Computed values

Task: estimate the SCAN result for Li3Tl [Fm-3m].
Answer: electronic DOS in a window of about ±0.2 eV centered on the Fermi energy 0.361 states/eV per atom and mean Fermi velocity ⟨v_F⟩ 9.056 10⁵ m/s

Q: What does SCAN give for Ag1 V3 [Cmmm]?
A: The electronic DOS in a window of about ±0.2 eV centered on the Fermi energy is 1.043 states/eV per atom and the mean Fermi velocity ⟨v_F⟩ is 2.900 10⁵ m/s.

Q: What does DFT (r2SCAN) give for Pb1 Si2 Sn3 [Imm2]?
A: The electronic DOS in a window of about ±0.2 eV centered on the Fermi energy is 0.045 states/eV per atom.

Q: What does r2SCAN+D3(BJ) give for Mo1 Nb1 Si4 [C2/m] (at 3 GPa)?
A: The electronic DOS in a window of about ±0.2 eV centered on the Fermi energy is 0.258 states/eV per atom.